We ran r²SCAN shifted to the HSE06 gap on Li3Tm2ScSe6 (lithium thulium scandium selenide) (space group C2/m) and found that its refractive index in the long-wavelength limit is 2.50, its electronic part of the relative permittivity (εel) is 6.26, its index of refraction at 589 nm is 2.69, its birefringence Δn at long wavelengths is 0.128, its birefringence Δn at 589 nm is 0.186 and its energy at which direct absorption first reaches 1 per micrometre is 3.21 eV.
When C11H11ClNO5Re (space group Pc) is calculated with r²SCAN+rVV10 shifted to the HSE06 gap, the refractive index in the long-wavelength limit is 1.83, the electronic part of the relative permittivity (εel) is 3.37, the index of refraction at 589 nm is 1.89, the birefringence Δn at long wavelengths is 0.107, the birefringence Δn at 589 nm is 0.124 and the Abbe number (νd) is 20.
When CdNiF5 (cadmium nickel fluoride) (space group C2/c) is calculated with r²SCAN+U shifted to the HSE06 gap, the refractive index in the long-wavelength limit is 1.68, the electronic part of the relative permittivity (εel) is 2.83, the index of refraction at 589 nm is 1.73, the birefringence Δn at long wavelengths is 0.240, the birefringence Δn at 589 nm is 0.290 and the Abbe number (νd) is 16.
We ran r²SCAN shifted to the HSE06 gap on triclinic Rb-feldspar (RbAlSi3O8) and found that its refractive index in the long-wavelength limit is 1.51, its electronic part of the relative permittivity (εel) is 2.29, its index of refraction at 589 nm is 1.52, its birefringence Δn at long wavelengths is 0.005, its birefringence Δn at 589 nm is 0.005 and its Abbe number (νd) is 85. When RbAlSi3O8 (phase not stated) is measured, the refractive index is 1.529 (at 589 nm, greatest principal value).
We ran r²SCAN shifted to the HSE06 gap on Zn2SnS4 (space group P-42m) and found that its refractive index in the long-wavelength limit is 2.38, its electronic part of the relative permittivity (εel) is 5.65, its index of refraction at 589 nm is 2.54, its birefringence Δn at long wavelengths is 0.034, its birefringence Δn at 589 nm is 0.036 and its energy at which direct absorption first reaches 1 per micrometre is 2.40 eV.
When Na2Tl2CoF6 (sodium thallium cobalt fluoride) (space group C2/m) is calculated with r²SCAN+U shifted to the HSE06 gap, the refractive index in the long-wavelength limit is 1.75, the electronic part of the relative permittivity (εel) is 3.07, the index of refraction at 589 nm is 1.81, the birefringence Δn at long wavelengths is 0.117, the birefringence Δn at 589 nm is 0.158 and the Abbe number (νd) is 18.
We ran r²SCAN shifted to the HSE06 gap + spin-orbit coupling on Tl2BeBr4 (space group P21/m) and found that its refractive index in the long-wavelength limit is 2.10, its electronic part of the relative permittivity (εel) is 4.40, its index of refraction at 589 nm is 2.18, its birefringence Δn at long wavelengths is 0.046, its birefringence Δn at 589 nm is 0.052 and its Abbe number (νd) is 17.
When CsKTl2Te2 (space group P-3m1) is calculated with r²SCAN shifted to the HSE06 gap + spin-orbit coupling, the refractive index in the long-wavelength limit is 2.88, the electronic part of the relative permittivity (εel) is 8.30, the index of refraction at 589 nm is 3.91, the birefringence Δn at long wavelengths is 0.219, the birefringence Δn at 589 nm is 0.246 and the energy at which direct absorption first reaches 1 per micrometre is 1.72 eV.